Calculated properties

Compound, Space group, System, Theory, Result, experimental value
Na2CaCd2Te4, "C2/m, No. 12", -, HSE06, calculated minimum direct band gap 1.947 eV; hole effective mass (harmonic mean over directions) 0.465 m₀, -
BeZnTe2, "R3m, No. 160", biaxially strained by +4.5% in the (0001) plane, HSE06, calculated minimum direct band gap 2.404 eV, -
SnPbSi2O8, "Cmm2, No. 35", -, RS-DDH, calculated minimum direct band gap 3.137 eV, -
CsNaS, "P42/mmc, No. 131", -, HSE06, calculated minimum direct band gap 2.345 eV, -
half-Heusler TiPtGe, "F-43m, No. 216", -, GAM, calculated minimum direct band gap 1.467 eV, -
Cs2NaInI4, P2/m, -, r2SCAN+rVV10, calculated minimum direct band gap 3.074 eV, -
ordered Cd0.4Zn0.6Te, "I-4m2, No. 119", -, M05, calculated minimum direct band gap 2.572 eV, "Cd0.4Zn0.6Te (alloy, zincblende, F-43m): optical gap 1.7 eV (film, direct, thermally evaporated, annealed at 400 C in Ar, UV-VIS-NIR spectroscopy)"
1T-hafnium disulphide, "P-3m1, No. 164", -3% uniaxial strain parallel to [11-20], SOGGA11-X, calculated minimum direct band gap 4.390 eV, -
PdSe2Br2Cl4, "P-1, No. 2", 2 GPa, HISS+SOC, calculated minimum direct band gap 3.379 eV, -
KHSe, "Ama2, No. 40", -, RS-DDH, calculated minimum direct band gap 5.433 eV, -
MgCd2Zn3Se6, "P3m1, No. 156", -, LDA, calculated minimum direct band gap 0.643 eV, -
Cu2Sc2SO3, "Cm, No. 8", -, GW (G0W0 from HSE06), calculated minimum direct band gap 3.110 eV, -
Ga2S2Te, "Cc, No. 9", "uniaxial ε_[100] = +3%, ε⊥ = 0", B1WC, calculated minimum direct band gap 2.652 eV, -
InGa3Al3P7, R3m, on the lattice of InGa3Al3As7, HSE06, calculated minimum direct band gap 1.545 eV, -
B3 aluminum arsenide, -, biaxially strained by -0.75% in the (110) plane, GW (G0W0 from HSE06), calculated minimum direct band gap 3.406 eV, "unstrained AlAs (zincblende, F-43m): smallest direct gap 3.0 eV"
Tl3Ga3SeS2Te3, "P1, No. 1", -, rVV10, calculated minimum direct band gap 0.427 eV, -